Computed values

## CdB4Ga (space group No. 47)
PBEsol results
D(E) averaged from about 0.2 eV below to about 0.2 eV above EF: 0.239 states/eV per atom

## cobalt phosphide (CoP4) (space group No. 71)
LDA results
D(E) averaged from about 0.2 eV below to about 0.2 eV above EF: 0.460 states/eV per atom

## half-Heusler IrMnSb
r2SCAN results
D(E) averaged from about 0.2 eV below to about 0.2 eV above EF: 0.488 states/eV per atom
average Fermi velocity: 5.236 10⁵ m/s
DOS spin polarization near EF: 24.50 %
largest single-site spin moment (m_max): 3.605 μ_B

## titanium iron tin carbide (Ti2Fe4SnC) (space group No. 123), under 8 GPa
revTPSS results
remark: doubtful
D(E) averaged from about 0.2 eV below to about 0.2 eV above EF: 0.143 states/eV per atom

## intermetallic Rh2NiCu (space group No. 8), uniaxially strained by -1.5% along [100]
PBE results
D(E) averaged from about 0.2 eV below to about 0.2 eV above EF: 1.416 states/eV per atom
average Fermi velocity: 2.040 10⁵ m/s

## strontium cadmium oxide (SrCd3O4) (space group No. 221)
PBE results
remark: doubtful
D(E) averaged from about 0.2 eV below to about 0.2 eV above EF: 0.028 states/eV per atom

## tantalum niobium carbide (TaNbC2) (space group No. 123)
PBEsol results
remark: doubtful
D(E) averaged from about 0.2 eV below to about 0.2 eV above EF: 0.341 states/eV per atom

## intermetallic TaMoCo6 (space group No. 123)
LAK results
D(E) averaged from about 0.2 eV below to about 0.2 eV above EF: 0.778 states/eV per atom

## AlB2-type YB2 (space group No. 191)
LDA results
D(E) averaged from about 0.2 eV below to about 0.2 eV above EF: 0.336 states/eV per atom
average Fermi velocity: 5.947 10⁵ m/s

## strontium hafnium ruthenium oxide (Sr2HfRuO6) (space group No. 123), under 2 GPa
PBE results
remark: doubtful
D(E) averaged from about 0.2 eV below to about 0.2 eV above EF: 0.367 states/eV per atom
DOS spin polarization near EF: -0.08 %
largest single-site spin moment (m_max): 1.032 μ_B

## Pd3Ni3Mn2N2 (space group P4mm), +0.8% uniaxial strain along [001]
PBE results
D(E) averaged from about 0.2 eV below to about 0.2 eV above EF: 0.659 states/eV per atom
DOS spin polarization near EF: -44.14 %
largest single-site spin moment (m_max): 4.181 μ_B
strain-induced change in total energy: 0.400 meV per atom
applied uniaxial stress (σ > 0 for tension): 1.425 GPa

## strontium zirconium niobium oxide (Sr2ZrNbO6) (space group No. 123), initial space group P4mm
r2SCAN results
D(E) averaged from about 0.2 eV below to about 0.2 eV above EF: 0.228 states/eV per atom
energy relative to the P4/mmm phase: -0.02 meV per atom

## PbSiGe2 (space group No. 115)
PBE results
D(E) averaged from about 0.2 eV below to about 0.2 eV above EF: 0.111 states/eV per atom

## intermetallic Cu6ZnBi (space group No. 25), ε_biax = +2% in the (010) plane, all other strains zero
r2SCAN results
D(E) averaged from about 0.2 eV below to about 0.2 eV above EF: 0.286 states/eV per atom
strain-induced change in total energy: 7.706 meV per atom
average in-plane stress (σxx + σyy)/2 (tensile > 0): 4.545 GPa

## intermetallic CoAgCu (space group No. 44), under 6 GPa
LDA results
remark: doubtful: the average over energy may be far from the value at the Fermi level itself, and can even change the other way
D(E) averaged from about 0.2 eV below to about 0.2 eV above EF: 1.363 states/eV per atom

## MnFeNi6 (space group P4/mmm), +1.5% biaxial strain in the (100) plane
PW91 results
D(E) averaged from about 0.2 eV below to about 0.2 eV above EF: 0.724 states/eV per atom
DOS spin polarization near EF: -41.60 %
largest single-site spin moment (m_max): 3.340 μ_B

## intermetallic HfCu2Al (space group No. 99)
LDA results
D(E) averaged from about 0.2 eV below to about 0.2 eV above EF: 0.522 states/eV per atom
average Fermi velocity: 4.567 10⁵ m/s

## tantalum nitride (TaN) (space group No. 194)
LDA results
D(E) averaged from about 0.2 eV below to about 0.2 eV above EF: 0.259 states/eV per atom

## tin hafnium ruthenium oxide (Sn2HfRuO6) (space group No. 225), with the lattice vectors of Pb2HfRuO6
PBEsol results
D(E) averaged from about 0.2 eV below to about 0.2 eV above EF: 0.576 states/eV per atom

## manganese bismuth phosphide (Mn2BiP2) (space group No. 194)
LDA results
D(E) averaged from about 0.2 eV below to about 0.2 eV above EF: 0.794 states/eV per atom
DOS spin polarization near EF: -46.55 %
largest single-site spin moment (m_max): 2.178 μ_B

## intermetallic Ti3Zn (space group No. 25), (001) plane strained biaxially by +1.5%
PBEsol results
D(E) averaged from about 0.2 eV below to about 0.2 eV above EF: 1.055 states/eV per atom
average Fermi velocity: 1.468 10⁵ m/s
strain-induced change in total energy: 3.185 meV per atom
average in-plane stress (σxx + σyy)/2 (tensile > 0): 2.872 GPa

## strontium niobium oxide (SrNbO3) (space group No. 74), under 5 GPa
PBE results
D(E) averaged from about 0.2 eV below to about 0.2 eV above EF: 0.257 states/eV per atom
relative enthalpy ΔH vs. the Pm-3m polymorph: -7.90 meV per atom

## zirconium tungsten carbide (ZrW3C4) (space group No. 166)
LDA results
D(E) averaged from about 0.2 eV below to about 0.2 eV above EF: 0.407 states/eV per atom

## lanthanum cadmium molybdenum oxide (La2CdMoO6) (space group No. 148), (0001) plane strained biaxially by -2%
PBEsol results
D(E) averaged from about 0.2 eV below to about 0.2 eV above EF: 0.429 states/eV per atom
DOS spin polarization near EF: 100 %
largest single-site spin moment (m_max): 0.939 μ_B
strain-induced change in total energy: 10.24 meV per atom
average in-plane stress (σxx + σyy)/2 (tensile > 0): -5.597 GPa